Simulation summary

## Ag2Al2Se3Te (C2, no. 5)
GGA-PBEsol results
remark: doubtful
static ε_r: 10

## GeO4Sn (I4_1md, no. 109)
GGA-PBEsol results
remark: doubtful
static ε_r: 16